Computed values

According to r2SCAN, Te diffusion in fcc Ag (bulk) (remark: this method missed its lab check) has a Te–V pair migration energy (Ag sites) of 0.67 eV.